Computed values

With DFT (r2SCAN), we obtain for a Ga atom (bonded to 4 O; 3.18 Å from the defect) at interstitial H (charge -1; as H on metal; nearest metals Ga at 1.6 Å, Zn at 3.1 Å, Zn at 3.2 Å, Ga at 3.2 Å and Zn at 3.3 Å) in InGaZnO4 (amorphous, low density, 5.24 g/cm³) (remark: not checked against measurements; a learned potential made the glass; usually not the lowest form at this charge; without the cell's charged background, about 0.2 eV higher per unit of positive charge; with the core hole its sign may differ) an initial-state chemical shift of the Ga 1s binding energy from its mean in the defect-free film of 0.04 eV and a defect-induced initial-state shift in the Ga 1s binding energy of the same atom of -0.06 eV.